Calculated properties

Calculations on CoNi3O4 (space group Cmmm) ([001] axis strained uniaxially by +2%) with r2SCAN+rVV10 yield a theoretical energy band gap of 0.54 eV.